{"compound": "the gas-phase ion-pair formation e⁻ + PO2H → PO2⁻ + H⁺ + e⁻", "method": "B2GP-PLYP-D3(BJ)//ωB97X-D3(BJ)", "remark": "not checked against measurements", "thermodynamic threshold (T = 0 K) [eV]": 13.61}
{"compound": "V_O with added H near the a-Al₂O₃/a-InGaZn₄O₇ interface", "system": "0.7 Å into the amorphous Al2O3 from interface 1", "method": "HISS", "remark": "one site in one model; one charge is only metastable; the passivant doesn't stay bonded at the defect; includes a wider rearrangement of the stack; its depth differs with its charge; the same calculation in HSE06 missed its lab check", "ε(+3/+2) − E_VBM, a-InGaZn₄O₇ [eV]": 5.31, "ε(+3/+1) − E_VBM, a-InGaZn₄O₇ [eV]": 3.44}
{"compound": "T-phase (P42/nmc) ZrO₂ (001) film with 6 layers of metal ions and vacuum on both sides", "system": "indexed on a 3.6 × 3.6 × 5.2 Å cell, at +3% biaxial strain, bare, held to its symmetry", "method": "one-shot HSE06 on r2SCAN+rVV10 orbitals and geometries", "remark": "not checked against measurements; keeps its phase only while its symmetry is held", "specific surface energy (mean of both faces, relative to the equally strained crystal) [J/m²]": 1.25, "E − E_bulk(monoclinic P21/c, unstrained) [meV per cation]": 574.2}
{"compound": "diamond cubic Si", "space_group": "Fd-3m", "system": "B on Si's site next to interstitial Si, charge 0, spin 1/2, about Cs symmetry, nucleus: Si with 4 Si at 2.32 to 2.35 Å, 6.67 Å from the atom with the most spin", "method": "DD-PBE0 on HSE06 geometries", "remark": "this charge is never the stable one; the isotropic part lacks core polarization", "isotropic hyperfine constant a(²⁹Si) [MHz]": -16.1, "A_dip(²⁹Si) (A∥ = A_iso + 2A_dip) [MHz]": -1.76}